- LiNi4O5 (space group I4/m), wavelength: 633, thickness: 10: r²SCAN+U ΔR between polarizations at 633 nm 24 points, spectrally averaged (400–700 nm) volume-normalised absorption of a small nanosphere in water 9.8 μm² per μm³, spectrally averaged (700–1350 nm) volume-normalised absorption of a small nanosphere in water 22.9 μm² per μm³, average interband ε2 from 800 to 2500 nm 7.2
- wurtz-kesterite Li2S4SnZn: G0W0 from r²SCAN calculated difference between the direct and fundamental G0W0 band gaps without excitonic effects 0.00 eV
- Ga5Ir2Sc5 (space group No. 71): DFT-r2SCAN volume per atom 18.0 Å³/atom
- ordered BeTe0.6Se0.4 (space group No. 5), temperature: 600, bands: hse06, carriers: holes, doping: 19: AMSET without the carriers' screening of phonons (r²SCAN's bands fitted to HSE06's, with spin-orbit coupling) p-type Seebeck coefficient S (10¹⁹ cm⁻³, 600 K, AMSET) 360 μV/K, AMSET power factor S²σ at optimal hole doping at 600 K 17.5 μW/(cm K²), maximum p-type power factor along the best axis at 600 K from AMSET 19.0 μW/(cm K²), ratio of the maximum p-type power factor along the best axis to the worst-axis power factor at the same carrier concentration (AMSET, 600 K) 1.2, peak p-type ZT at 600 K with an assumed lattice thermal conductivity 0.65
- SnTe5 (space group No. 5): r²SCAN+rVV10 calculated bandgap 0.00 eV
- DyNi4Si (space group Cmmm): Meep, on r²SCAN wire-grid polarizer extinction ratio at 365 nm 20.5 dB, pass-axis transmittance of the wire grid at 365 nm 64 %
- Ba3Se7Th (space group No. 44): AMSET without the carriers' screening of phonons (r²SCAN's bands fitted to HSE06's, with spin-orbit coupling) fraction of electron scattering due to polar phonons in the pure crystal at 300 K 91 %, AMSET peak σS² along the most favourable axis divided by σS² along the least favourable axis at equal n-type doping and 300 K 1000, peak n-type thermoelectric power factor S²σ at 300 K along the most favorable axis, from AMSET 14.6 μW/(cm K²), electrical conductivity at an electron concentration of 10¹⁹ cm⁻³ and 300 K (AMSET) 31 S/cm, AMSET-calculated mobility at 300 K for an electron concentration of 10¹⁹ cm⁻³ 19 cm²/Vs
- CuCd2InS4 (space group Cm): MPB, on r²SCAN with the gap of HSE06 min. pitch of two adjacent waveguides operating at 1310 nm 1304 nm